Calculated properties

We ran r2SCAN meta-GGA on Si solute atom at the [1-10]-axis Σ11 symmetric tilt CSL boundary on the (113) plane of fcc Rh (lowest-energy site, one solute atom per 0.84 nm²) and found that its shortest Si-Rh distance from the solute is 2.42 Å, its Bader charge of the Si solute is 0.76 e and its Voronoi volume of the Si solute is 13.4 Å³.